{"formula": "(101) surface of α-cristobalite SiO2 with 4.9 Q³ silanols/nm²", "case": "band of the bend of OH bonded to Si (mixed with the Si-O stretch of OH bonded to Si; the higher in wavenumber of 2 such; 2 modes per cell) at the reacting site after the step Hf-O-H* + HfCl4 → Hf-O-HfCl3* + HCl (earlier: HfCl4 binds at O-H and loses Cl as HCl, then H2O replaces the grafted group's Cl with OH, releasing HCl (three times)), cell area 1.6 nm²", "xc": "DFT (PBEsol)", "remark": "not checked against measurements; the product may have lower forms", "infrared band strength per cell for out-of-plane polarisation [km/mol]": 190}